With r2SCAN on r2SCAN+rVV10 geometries, we obtain for one CO2 molecule in borosilicate glass with four B to 15 Si (modelled as Si30B8O72) (at one cell's bottleneck, in a ring of 6 Si, 1 B and 7 O atoms, centred 1.88 Å from the nearest atom of the undisturbed glass, closest contact C to O 2.43 Å) (remark: not checked against measurements; the glass is a bond-switching model) an ETS − E_gas for permeation (TS: highest point of the easiest path through the glass, gas: free-gas reference state) of 1.35 eV and a diffusion activation energy ED (maximum along the most favourable pathway through the glass, measured from the most stable site) of 1.54 eV.